DFT results

Q: What does DFT-PBEsol give for cristobalite-type BO4P (space group I-4) ((001) biaxial strain, ε = +0.75%)?
A: The energy relative to the unstrained cell is 0.224 meV/atom and the mean in-plane stress, positive in tension is 0.620 GPa.

Task: estimate the PET-OMat-S (machine-learned potential) result for NaO4VZn (space group Cmcm) (remark: without LO-TO splitting).
Answer: top optical phonon 868 cm⁻¹

Q: What does LAK give for Mg2VO4 (space group Fd-3m) (spins alternating (001) planes)?
A: The net moment is 0.00 μB per atom.

Q: What does PW91 give for Ga4As3Bi (space group Pmm2) (at 2 GPa)?
A: The density of states within about 0.2 eV of the Fermi level is 0.010 states/eV per atom.

Q: What does AM05 give for BaCuHfO4 (space group I4mm)?
A: The volume is 13.2 Å³ per atom.

Task: estimate the DFT-PBE result for BaLaSn2O6 (space group R32).
Answer: volume 15.1 Å³ per atom

Task: estimate the DFT-PBE result for fluorite CaF2 ((001) biaxial strain, ε = +1%).
Answer: density 3.045 g/cm³, mean distance to the nearest neighbour 2.400 Å, shortest distance from F to its first shell of neighbours 2.400 Å, longest distance from F to its first shell of neighbours 2.400 Å and strain normal to the (001) plane -0.514 %
In the lab, unstrained CaF2 (Fm-3m) shows a density of 3.18 g/cm³ (natural).

Q: What does DFT (r2SCAN) give for Al4As3P (space group P-43m)?
A: The hole mass (harmonic mean over directions) is 0.288 m_e.

Q: What does DFT-PBEsol give for Mo4Re (space group C2/m) ((001) biaxial strain, ε = +1%)?
A: The theoretical band gap is 0.00 eV.

Task: estimate the DFT-PBE result for Ni4GeSi3 (space group R3) (-3% biaxial strain in the (0001) plane).
Answer: density of states within about 0.2 eV of the Fermi level 0.451 states/eV per atom, energy relative to the unstrained cell 17.14 meV/atom and mean in-plane stress, positive in tension -7.389 GPa

Q: What does DFT-PBE give for AgCuO (space group F-43m) (remark: doubtful)?
A: The density of states within about 0.2 eV of the Fermi level is 0.793 states/eV per atom.

Task: estimate the SevenNet-l3i5+D3(BJ) (machine-learned potential) result for AgBr2Cu (space group P3m1).
Answer: energy of formation -0.34 eV per atom

Task: estimate the GW (G₀W₀@PBE) result for CdZnF4 (space group Cmmm) (at 6 GPa).
Answer: theoretical smallest direct gap 6.175 eV

Task: estimate the DFT (LDA) result for FeMnNi2 (space group Pmmm).
Answer: net moment 0.00 μB per atom

Q: What does PW91 give for Ta2O5 (space group Cmmm) (-1.5% uniaxial strain along [100])?
A: The theoretical band gap is 2.13 eV.
In the lab, unstrained Ta2O5 (phase not stated) shows a band gap of 3.9 eV.

Task: estimate the DFT-PBE result for CdF4Mg (space group Cmmm).
Answer: theoretical smallest direct gap 4.339 eV

Q: What does DFT-PBE give for Ru3ZnN (space group Pm-3m)?
A: The density is 9.895 g/cm³, the mean distance to the nearest neighbour is 2.168 Å, the lattice constant a is 4.004 Å and the mean distance from the Ru site to its 2 nearest neighbours is 2.002 Å.

Q: What does RPBE give for KBa2Nb3O9 (space group P-3m1)?
A: The theoretical band gap is 0.00 eV.

Task: estimate the DFT-PBEsol result for CuGaTe2 (space group P4/mmm).
Answer: density 7.366 g/cm³, mean distance to the nearest neighbour 2.770 Å, lattice constant a 3.976 Å, lattice constant c 5.539 Å and mean distance from the Te site to its 6 nearest neighbours 2.798 Å
When CuGaTe2 (chalcopyrite, I-42d) is measured, the density is 5.99 g/cm³.

Q: What does PET-MAD-S 1.6 (machine-learned potential) give for LaAlRu (space group Imma) (+0.75% biaxial strain in the (001) plane)?
A: The energy relative to the unstrained cell is 1.088 meV/atom and the mean in-plane stress, positive in tension is 1.170 GPa.

Task: estimate the HSE06@PBE result for Ge3N4 (space group I-43d) (-1.2% uniaxial deformation along [110]).
Answer: theoretical band gap 3.34 eV

Q: What does DFT-PBEsol give for BaSrHfTiO6 (space group F-43m) (-1.5% biaxial strain in the (001) plane)?
A: The lowest optical phonon at the zone centre (negative if imaginary) is -110.6 cm⁻¹, the mean electronic relative permittivity is 5.371, the long-wavelength refractive index (mean over directions) is 2.318 and the birefringence (extraordinary less ordinary index) is -0.017.

Q: What does GW (G₀W₀@PBEsol) give for HfO4Zr (space group Pmmn)?
A: The theoretical smallest direct gap is 5.972 eV.

Q: What does DFT-PBEsol give for Ir3Rh (space group C2/m)?
A: The lattice constant a is 8.957 Å, the lattice constant b is 2.702 Å, the lattice constant c is 4.675 Å, the density is 20.25 g/cm³, the mean distance to the nearest neighbour is 2.690 Å and the β of the conventional cell is 99.98 °.